Computed values

Compound  Symmetry  Method  Remark  Result
Cs5V2S6  C2/c, No. 15  r²SCAN+rVV10  -  distance between the nearest vanadium and sulfur atoms 2.20 angstrom; distance between the nearest cesium and sulfur atoms 3.36 angstrom
ScCu6Al  Pm-3, No. 200  r²SCAN  -  E_form -0.13 eV per atom
C5H15NO6P2  P-1  HSE  -  computed direct band gap 8.04 eV; computed band gap with SOC 7.97 eV
Rb3SmTb2Te6  C2/m, No. 12  r²SCAN+rVV10  4f levels left out  computed band-gap energy 1.55 eV
SrAu2BiSb  P21/m, No. 11  r²SCAN+rVV10  -  stiffness matrix element C44 25.3 GPa; stiffness matrix element C55 19.1 GPa; stiffness matrix element C66 28.9 GPa; stiffness matrix element C15 0.3 GPa; stiffness matrix element C25 -4.8 GPa; stiffness matrix element C35 3.5 GPa
6H-perovskite Ba3SmRu2O9  -  r²SCAN  -  energy offset ΔE to the next same-spin valence band 0.00 eV
Ba4AsPO  Cmcm, No. 63  r²SCAN+rVV10  -  hole effective mass along a 0.35 m_0; hole effective mass along c 0.36 m_0; hole mass along the b-axis 1.8 m_0
guanidinium tribromocadmate  C2/c, No. 15  r²SCAN+rVV10  -  conduction-band density-of-states effective mass 0.47 m_0; 300 K effective density of conduction-band states N_C 8.1e+18 cm^-3; energy distance from the lowest conduction band to the next 0.70 eV; hole effective mass m_h* 2.2 m_0; density of states effective mass of holes 7.1 m_0; effective valence band density of states (300 K) 4.7e+20 cm^-3
PdAu8In2  C2/m, No. 12  r²SCAN  -  V/N 18.0 Å³/atom
K2AgCu2Cl6  C2/m, No. 12  r²SCAN+rVV10  -  V/N 25.2 Å³/atom
Cs2RbAg3P2  R-3m, No. 166  r²SCAN+rVV10  -  energy spacing of the two uppermost valence bands 0.04 eV
Na2LiPuI6  R3, No. 146  r²SCAN+rVV10 shifted to the HSE06 gap  -  E_onset (direct absorption, α = 1/μm) 3.11 eV; computed optical absorption onset relative to E_g 0.38 eV; E_onset (direct absorption, α = 10/μm) 3.96 eV; absorption coefficient at 589 nm from direct transitions 0.00 per μm; limiting efficiency of a 0.5-micrometre-thick solar cell based on the direct absorption spectrum 1.9 %